Ti₂TaFe(110) surface [P4/mmm], 6.3 Å film
functional: DFT-HSE06
work function Φ: 4.30 eV

H₂Al₂TeSeO₁₀ [C2]
functional: DFT-r2SCAN
density: 4.003 g/cm³
⟨d_NN⟩: 1.555 Å
unit-cell parameter a: 7.464 Å
length of lattice vector b: 7.429 Å
length of lattice vector c: 7.247 Å
β (conventional cell): 119.3 deg

Pu2O2S [P-3m1]
functional: DFT-PBEsol
largest atomic spin magnetic moment: 4.201 μ_B

MgPbSSe(112̄0) surface [P6̄m2], 5.9 Å film
functional: DFT-r2SCAN
surface energy γ: 0.56 J/m2